formula	space group	method	result	lab value
La₃PdAl₃Ge₂	P6̄2m	DFT (PBEsol)	minimum eigenvalue of the electron-phonon resistivity tensor ρ_e-ph at 300 K 79.19 μΩ-cm; electrical resistivity anisotropy ratio (max/min) 1.15; ρ_ph(77 K) from Ziman's resistivity formula 13.95 μΩ-cm; temperature coefficient of the phonon-limited resistivity at 300 K 0.36 % per K; electron mean free time in the Drude model at 300 K 8.6 fs; PBEsol plasma energy 2.62 eV	-
NaY₂Po₃	P3̄m1	DFT (PBEsol)	minimum eigenvalue of the electron-phonon resistivity tensor ρ_e-ph at 300 K 52.31 μΩ-cm; electrical resistivity anisotropy ratio (max/min) 7.37; ρ_ph(77 K) from Ziman's resistivity formula 16.00 μΩ-cm; temperature coefficient of the phonon-limited resistivity at 300 K 0.34 % per K; electron mean free time in the Drude model at 300 K 8.3 fs; PBEsol plasma energy 2.84 eV	-
WGaAl₄	P6₃22	DFT (PBEsol)	minimum eigenvalue of the electron-phonon resistivity tensor ρ_e-ph at 300 K 7.99 μΩ-cm; electrical resistivity anisotropy ratio (max/min) 2.29; ρ_ph(77 K) from Ziman's resistivity formula 1.08 μΩ-cm; temperature coefficient of the phonon-limited resistivity at 300 K 0.398 % per K; electron mean free time in the Drude model at 300 K 32.9 fs; PBEsol plasma energy 3.89 eV	-
LiNi₂Si	Fm3̄m	DFT (PBEsol)	minimum eigenvalue of the electron-phonon resistivity tensor ρ_e-ph at 300 K 6.03 μΩ-cm; electrical resistivity anisotropy ratio (max/min) 1.00; ρ_ph(77 K) from Ziman's resistivity formula 0.78 μΩ-cm; temperature coefficient of the phonon-limited resistivity at 300 K 0.385 % per K; electron mean free time in the Drude model at 300 K 16.7 fs; PBEsol plasma energy 6.96 eV	-
FeSi-type rhenium monosilicide	-	DFT (PBEsol)	minimum eigenvalue of the electron-phonon resistivity tensor ρ_e-ph at 300 K 61.33 μΩ-cm; electrical resistivity anisotropy ratio (max/min) 1.00; ρ_ph(77 K) from Ziman's resistivity formula 10.08 μΩ-cm; temperature coefficient of the phonon-limited resistivity at 300 K 0.37 % per K; electron mean free time in the Drude model at 300 K 6.2 fs; PBEsol plasma energy 3.60 eV	-
LiTa₂S₄	P3̄m1	DFT (PBEsol)	minimum eigenvalue of the electron-phonon resistivity tensor ρ_e-ph at 300 K 46.56 μΩ-cm; electrical resistivity anisotropy ratio (max/min) 18.94; ρ_ph(77 K) from Ziman's resistivity formula 9.90 μΩ-cm; temperature coefficient of the phonon-limited resistivity at 300 K 0.38 % per K; electron mean free time in the Drude model at 300 K 9.7 fs; PBEsol plasma energy 2.72 eV	-
BaCoRuAs₂	I4̄m2	DFT (PBEsol)	minimum eigenvalue of the electron-phonon resistivity tensor ρ_e-ph at 300 K 33.51 μΩ-cm; electrical resistivity anisotropy ratio (max/min) 1.72; ρ_ph(77 K) from Ziman's resistivity formula 6.80 μΩ-cm; temperature coefficient of the phonon-limited resistivity at 300 K 0.36 % per K; electron mean free time in the Drude model at 300 K 11.9 fs; PBEsol plasma energy 3.25 eV	-
LiBaAuBiP	P4/nmm	r2SCAN meta-GGA	minimum eigenvalue of the electron-phonon resistivity tensor ρ_e-ph at 300 K 27.04 μΩ-cm; electrical resistivity anisotropy ratio (max/min) 33.45; phonon-limited resistivity at 77 K from the Ziman formula (r2SCAN) 9.25 μΩ-cm; phonon-limited temperature coefficient of resistivity α (r2SCAN, 300 K) 0.34 % per K; electron transport lifetime τ_tr at 300 K (Drude model, r2SCAN) 7.5 fs; intraband plasma energy at the r2SCAN level 4.04 eV	-
Hf₃HgB₄	P6̄m2	DFT (PBEsol)	minimum eigenvalue of the electron-phonon resistivity tensor ρ_e-ph at 300 K 8.04 μΩ-cm; electrical resistivity anisotropy ratio (max/min) 9.24; ρ_ph(77 K) from Ziman's resistivity formula 1.79 μΩ-cm; temperature coefficient of the phonon-limited resistivity at 300 K 0.394 % per K; electron mean free time in the Drude model at 300 K 23.4 fs; PBEsol plasma energy 4.27 eV	-
C49 TiSi2	Cmcm	r2SCAN meta-GGA	minimum eigenvalue of the electron-phonon resistivity tensor ρ_e-ph at 300 K 13.06 μΩ-cm; electrical resistivity anisotropy ratio (max/min) 2.86; phonon-limited resistivity at 77 K from the Ziman formula (r2SCAN) 1.02 μΩ-cm; phonon-limited temperature coefficient of resistivity α (r2SCAN, 300 K) 0.438 % per K; electron transport lifetime τ_tr at 300 K (Drude model, r2SCAN) 26.0 fs; intraband plasma energy at the r2SCAN level 3.32 eV	TiSi2 (Fddd): plasma energy = 4.2 eV (optical)
LiCa2Pd2	Immm	DFT (PBEsol)	minimum eigenvalue of the electron-phonon resistivity tensor ρ_e-ph at 300 K 4.52 μΩ-cm; electrical resistivity anisotropy ratio (max/min) 1.95; ρ_ph(77 K) from Ziman's resistivity formula 1.13 μΩ-cm; temperature coefficient of the phonon-limited resistivity at 300 K 0.36 % per K; electron mean free time in the Drude model at 300 K 31.5 fs; PBEsol plasma energy 4.92 eV	-
LaRu₂Si₂	I4/mmm	DFT (PBEsol)	minimum eigenvalue of the electron-phonon resistivity tensor ρ_e-ph at 300 K 8.78 μΩ-cm; electrical resistivity anisotropy ratio (max/min) 2.74; ρ_ph(77 K) from Ziman's resistivity formula 2.20 μΩ-cm; temperature coefficient of the phonon-limited resistivity at 300 K 0.38 % per K; electron mean free time in the Drude model at 300 K 17.3 fs; PBEsol plasma energy 4.31 eV	-